second transition state in the aqueous cleavage of the Si-O bond of Si(CH3)(OH)2-OSiH3 (a cluster model of a low-k organosilicate) by water (helped by H2PO4⁻), 3 further explicit waters, etchant at 1 mol/L, associative path; at this point: Si-O breaks and H transfer; ωB97M-V/SMD//B3LYP-D4; Si–O(leaving group) Wiberg bond index 0.39; charge of the central Si in Knizia's intrinsic atomic orbital scheme 1.77 e; leaving-oxygen IAO charge -0.93 e
the fourth transition state in the aqueous cleavage of the Si-O bond of SiF3-OAs(OH)2 (a cluster model of arsenic-doped oxide) by acid hydrolysis with H3O⁺, 3 further explicit waters, etchant at 1 mol/L, associative path; at this point: Si-O breaks; ωB97M-V/SMD//B3LYP-D4; Si–O(leaving group) Wiberg bond index 0.27; charge of the central Si in Knizia's intrinsic atomic orbital scheme 2.04 e; leaving-oxygen IAO charge -0.78 e
solute Si(OSiH₃)₂(OH)-OH in liquid H2O, reactant, before attack at the bond written as a dash; ωB97M-V/SMD//B3LYP-D4; Si–O(leaving group) Wiberg bond index 0.75; charge of the central Si in Knizia's intrinsic atomic orbital scheme 1.96 e; leaving-oxygen IAO charge -0.91 e; HOMO energy -11.099 eV; lowest virtual orbital energy εL (possibly a diffuse state) 0.637 eV
TS2 for Si–O bond cleavage in Si(OH)F₂-OSi(OH)₃ (SiO₂ cluster model) by aqueous HF₂⁻, 3 further explicit waters, etchant at 1 mol/L, associative path; at this point: Si-F forms and H transfer; ωB97M-V/SMD//B3LYP-D4; Si–O(leaving group) Wiberg bond index 0.59; charge of the central Si in Knizia's intrinsic atomic orbital scheme 1.98 e; leaving-oxygen IAO charge -1.03 e; Wiberg bond order of the Si–F bond being formed 0.14
third transition state in the aqueous cleavage of the Si-O bond of Si(OH)3-OSiH3 (a cluster model of SiO2) by HF with H3O⁺, 3 further explicit waters, etchant at 1 mol/L, its parts already together, associative path; at this point: Si-O breaks; ωB97M-V/SMD//B3LYP-D4; Si–O(leaving group) Wiberg bond index 0.20; charge of the central Si in Knizia's intrinsic atomic orbital scheme 1.97 e; leaving-oxygen IAO charge -0.88 e
second transition state in the aqueous cleavage of the Si-O bond of Si(OH)3-OGe(OH)3 (a cluster model of SiGe's oxide) by OH⁻, 3 further explicit waters, etchant at 1 mol/L, associative path; at this point: Si-O breaks; ωB97M-V/SMD//B3LYP-D4; Si–O(leaving group) Wiberg bond index 0.25; charge of the central Si in Knizia's intrinsic atomic orbital scheme 1.88 e; leaving-oxygen IAO charge -0.99 e
second intermediate in the aqueous cleavage of the Si-O bond of Si(OSiH3)(OH)2-OSiH3 (a cluster model of SiO2) by HF with HCl, 3 further explicit waters, etchant at 1 mol/L, its parts already together, associative path; at this point: adduct; ωB97M-V/SMD//B3LYP-D4; Si–O(leaving group) Wiberg bond index 0.42; charge of the central Si in Knizia's intrinsic atomic orbital scheme 1.94 e; leaving-oxygen IAO charge -0.86 e; Wiberg bond index of the newly formed Si–F bond 0.53
third transition state in the aqueous cleavage of the Si-O bond of Si(OH)2-O in the ring Si(OH)2O(SiH2O)4 (a cluster model of SiO2) by acid hydrolysis with H3O⁺, 3 further explicit waters, etchant at 1 mol/L, associative path; at this point: Si-O breaks and 2 H transfers; ωB97M-V/SMD//B3LYP-D4; Si–O(leaving group) Wiberg bond index 0.34; charge of the central Si in Knizia's intrinsic atomic orbital scheme 1.90 e; leaving-oxygen IAO charge -0.84 e
the first intermediate in the aqueous cleavage of the Si-O bond of Si(OH)2-O in the ring Si(OH)2O(Si(OH)2O)3 (a cluster model of SiO2) by acid hydrolysis with H3O⁺, 3 further explicit waters, etchant at 1 mol/L, associative path; at this point: adduct; ωB97M-V/SMD//B3LYP-D4; Si–O(leaving group) Wiberg bond index 0.69; charge of the central Si in Knizia's intrinsic atomic orbital scheme 1.90 e; leaving-oxygen IAO charge -1.02 e
first activated complex formed as H₂SO₄ splits the silicon–oxygen bond of Si(OH)₃-OSiH₃ (a cluster mimicking SiO₂) in aqueous solution, 3 further explicit waters, etchant at 1 mol/L, its parts already together, associative path; at this point: Si-O forms and 2 H transfers; ωB97M-V/SMD//B3LYP-D4; Si–O(leaving group) Wiberg bond index 0.47; charge of the central Si in Knizia's intrinsic atomic orbital scheme 1.87 e; leaving-oxygen IAO charge -0.89 e; Wiberg bond order of the Si–O bond being formed 0.41
the first transition state in the aqueous cleavage of the Si-O bond of SiF3-OGe(OH)3 (a cluster model of SiGe's oxide) by OH⁻, 3 further explicit waters, etchant at 1 mol/L, associative path; at this point: Si-O forms and H transfer; ωB97M-V/SMD//B3LYP-D4; Si–O(leaving group) Wiberg bond index 0.84; charge of the central Si in Knizia's intrinsic atomic orbital scheme 2.07 e; leaving-oxygen IAO charge -1.00 e; Wiberg bond order of the Si–O bond being formed 0.14
third transition state in the aqueous cleavage of the Si-O bond of Si(OH)3-OSi(OH)F2 (a cluster model of SiO2) by water (helped by H3PO4), 3 further explicit waters, etchant at 1 mol/L, associative path; at this point: Si-O breaks and H transfer; ωB97M-V/SMD//B3LYP-D4; Si–O(leaving group) Wiberg bond index 0.34; charge of the central Si in Knizia's intrinsic atomic orbital scheme 1.89 e; leaving-oxygen IAO charge -0.93 e
third transition state in the aqueous cleavage of the Si-O bond of SiH2(OSiH3)-OSiH3 (a cluster model of hydrogen silsesquioxane) by water, 3 further explicit waters, in pure water, associative path; at this point: Si-O breaks and H transfer; ωB97M-V/SMD//B3LYP-D4; Si–O(leaving group) Wiberg bond index 0.39; charge of the central Si in Knizia's intrinsic atomic orbital scheme 1.35 e; leaving-oxygen IAO charge -0.95 e
initial intermediate in aqueous-phase Si–O bond breaking by H₃PO₄ in the Si(OSiH₃)₂F–OSiH₃ cluster model of SiO₂, 3 further explicit waters, etchant at 1 mol/L, associative path; at this point: adduct; ωB97M-V/SMD//B3LYP-D4; Si–O(leaving group) Wiberg bond index 0.71; charge of the central Si in Knizia's intrinsic atomic orbital scheme 1.90 e; leaving-oxygen IAO charge -1.01 e
second transition state in the aqueous cleavage of the Si-O bond of Si(CH3)-O at a corner of the cage Si4O6, whose other corners bear H (a cluster model of a low-k organosilicate) by OH⁻, 3 further explicit waters, etchant at 1 mol/L, associative path; at this point: Si-O breaks; ωB97M-V/SMD//B3LYP-D4; Si–O(leaving group) Wiberg bond index 0.32; charge of the central Si in Knizia's intrinsic atomic orbital scheme 1.74 e; leaving-oxygen IAO charge -1.05 e
fourth intermediate in the aqueous cleavage of the Si-O bond of SiF3-OSi(NH2)3 (a cluster model of silicon oxynitride) by water (helped by H3PO4), 3 further explicit waters, etchant at 1 mol/L, associative path; at this point: adduct; ωB97M-V/SMD//B3LYP-D4; Si–O(leaving group) Wiberg bond index 0.47; charge of the central Si in Knizia's intrinsic atomic orbital scheme 1.92 e; leaving-oxygen IAO charge -0.99 e
first intermediate in the aqueous cleavage of the Si-O bond of SiF2-O in the ring SiF2O(SiH2O)4 (a cluster model of SiO2) by HF with H3O⁺, 3 further explicit waters, etchant at 1 mol/L, its parts already together, associative path; at this point: adduct; ωB97M-V/SMD//B3LYP-D4; Si–O(leaving group) Wiberg bond index 0.64; charge of the central Si in Knizia's intrinsic atomic orbital scheme 2.00 e; leaving-oxygen IAO charge -0.99 e
fourth transition state in the aqueous cleavage of the Si-O bond of SiF3-OSiH3 (a cluster model of SiO2) by water (helped by H3PO4), 3 further explicit waters, etchant at 1 mol/L, associative path; at this point: Si-O breaks; ωB97M-V/SMD//B3LYP-D4; Si–O(leaving group) Wiberg bond index 0.12; charge of the central Si in Knizia's intrinsic atomic orbital scheme 2.08 e; leaving-oxygen IAO charge -0.89 e
the second intermediate in the aqueous cleavage of the Si-O bond of SiF2-O in the ring SiF2O(SiH2O) (a cluster model of strained SiO2) by water, 3 further explicit waters, in pure water, associative path; at this point: adduct; ωB97M-V/SMD//B3LYP-D4; Si–O(leaving group) Wiberg bond index 0.66; charge of the central Si in Knizia's intrinsic atomic orbital scheme 1.96 e; leaving-oxygen IAO charge -1.05 e
second transition state in the aqueous cleavage of the Si-O bond of Si(CH2Cl)(OH)2-OSiH3 (a cluster model of a low-k film or a silane's monolayer) by HF with H3O⁺, 3 further explicit waters, etchant at 1 mol/L, its parts already together, associative path; at this point: H transfer; ωB97M-V/SMD//B3LYP-D4; Si–O(leaving group) Wiberg bond index 0.45; charge of the central Si in Knizia's intrinsic atomic orbital scheme 1.84 e; leaving-oxygen IAO charge -0.92 e
second transition state for HF-assisted hydrolysis of the Si–O bond in the SiO₂ cluster model Si(OH)₂F-OSi(OH)₃ in aqueous solution, 3 further explicit waters, etchant at 1 mol/L, associative path; at this point: Si-O breaks and 3 H transfers; ωB97M-V/SMD//B3LYP-D4; Si–O(leaving group) Wiberg bond index 0.39; charge of the central Si in Knizia's intrinsic atomic orbital scheme 1.93 e; leaving-oxygen IAO charge -0.91 e
the second transition state in the aqueous cleavage of the Si-O bond of Si(OH)2-O in the ring Si(OH)2O(SiH2O)4 (a cluster model of SiO2) by F⁻, 3 further explicit waters, etchant at 1 mol/L, associative path; at this point: Si-O breaks; ωB97M-V/SMD//B3LYP-D4; Si–O(leaving group) Wiberg bond index 0.21; charge of the central Si in Knizia's intrinsic atomic orbital scheme 1.93 e; leaving-oxygen IAO charge -1.02 e
second transition state in the aqueous cleavage of the Si-O bond of Si(CH3)2(OH)-OSi(OH)3 (a cluster model of a low-k organosilicate) by OH⁻, 3 further explicit waters, etchant at 1 mol/L, associative path; at this point: Si-O breaks; ωB97M-V/SMD//B3LYP-D4; Si–O(leaving group) Wiberg bond index 0.20; charge of the central Si in Knizia's intrinsic atomic orbital scheme 1.69 e; leaving-oxygen IAO charge -1.07 e
the second transition state in the aqueous cleavage of the Si-O bond of Si(CH2CH2CF3)(OH)2-OSiH3 (a cluster model of a low-k film or a silane's monolayer) by F⁻, 3 further explicit waters, etchant at 1 mol/L, associative path; at this point: Si-O breaks; ωB97M-V/SMD//B3LYP-D4; Si–O(leaving group) Wiberg bond index 0.22; charge of the central Si in Knizia's intrinsic atomic orbital scheme 1.85 e; leaving-oxygen IAO charge -1.04 e
second intermediate in the aqueous cleavage of the Si-O bond of Si(OH)3-OSn(OH)3 (a cluster model of a silicate of Sn) by HF with H3O⁺, 3 further explicit waters, etchant at 1 mol/L, its parts already together, associative path; at this point: adduct; ωB97M-V/SMD//B3LYP-D4; Si–O(leaving group) Wiberg bond index 0.44; charge of the central Si in Knizia's intrinsic atomic orbital scheme 1.93 e; leaving-oxygen IAO charge -0.84 e; Wiberg bond index of the newly formed Si–F bond 0.52
the intermediate in the aqueous cleavage of the Si-O bond of Si(CH2SiH3)(OH)2-OSiH3 (a cluster model of a low-k film or a silane's monolayer) by F⁻, 3 further explicit waters, etchant at 1 mol/L, associative path; at this point: adduct; ωB97M-V/SMD//B3LYP-D4; Si–O(leaving group) Wiberg bond index 0.54; charge of the central Si in Knizia's intrinsic atomic orbital scheme 1.80 e; leaving-oxygen IAO charge -1.05 e; Wiberg bond index of the newly formed Si–F bond 0.43
the second transition state in the aqueous cleavage of the Si-O bond of SiH2(OSiH3)-OSiH3 (a cluster model of hydrogen silsesquioxane) by HF with H3O⁺, 3 further explicit waters, etchant at 1 mol/L, its parts already together, associative path; at this point: 2 H transfers; ωB97M-V/SMD//B3LYP-D4; Si–O(leaving group) Wiberg bond index 0.66; charge of the central Si in Knizia's intrinsic atomic orbital scheme 1.35 e; leaving-oxygen IAO charge -1.00 e
intermediate in the aqueous cleavage of the Si-O bond of Si-OH at a corner of the cube Si8O12, whose other corners bear H (a cluster model of SiO2) by HF2⁻, 3 further explicit waters, etchant at 1 mol/L, associative path; at this point: adduct; ωB97M-V/SMD//B3LYP-D4; Si–O(leaving group) Wiberg bond index 0.51; charge of the central Si in Knizia's intrinsic atomic orbital scheme 1.89 e; leaving-oxygen IAO charge -0.74 e; Wiberg bond index of the newly formed Si–F bond 0.38
second intermediate in the aqueous cleavage of the Si-O bond of Si(OSiH3)2(SiH3)-OSiH3 (a cluster model of silicon's native oxide) by HF with H3O⁺, 3 further explicit waters, etchant at 1 mol/L, its parts already together, associative path; at this point: adduct; ωB97M-V/SMD//B3LYP-D4; Si–O(leaving group) Wiberg bond index 0.26; charge of the central Si in Knizia's intrinsic atomic orbital scheme 1.52 e; leaving-oxygen IAO charge -0.86 e; Wiberg bond index of the newly formed Si–F bond 0.53
fifth transition state in the aqueous cleavage of the Si-O bond of Si(NH2)3-OSiH3 (a cluster model of silicon oxynitride) by water (helped by H3PO4), 3 further explicit waters, etchant at 1 mol/L, associative path; at this point: Si-O forms and H transfer; ωB97M-V/SMD//B3LYP-D4; Si–O(leaving group) Wiberg bond index 0.70; charge of the central Si in Knizia's intrinsic atomic orbital scheme 1.81 e; leaving-oxygen IAO charge -1.02 e; Wiberg bond order of the Si–O bond being formed 0.08
the second intermediate in the aqueous cleavage of the Si-O bond of Si(OH)3-OSiH3 (a cluster model of SiO2) by HF2⁻, 2 further explicit waters, etchant at 1 mol/L, associative path; at this point: adduct; ωB97M-V/SMD//B3LYP-D4; Si–O(leaving group) Wiberg bond index 0.40; charge of the central Si in Knizia's intrinsic atomic orbital scheme 1.92 e; leaving-oxygen IAO charge -0.89 e; Wiberg bond index of the newly formed Si–F bond 0.51
third transition state in the aqueous cleavage of the Si-O bond of Si(OH)-O at a corner of the prism Si6O9, on the edge between its two triangles, whose other corners bear H (a cluster model of SiO2) by HF, 3 further explicit waters, etchant at 1 mol/L, associative path; at this point: Si-O breaks; ωB97M-V/SMD//B3LYP-D4; Si–O(leaving group) Wiberg bond index 0.27; charge of the central Si in Knizia's intrinsic atomic orbital scheme 1.94 e; leaving-oxygen IAO charge -0.86 e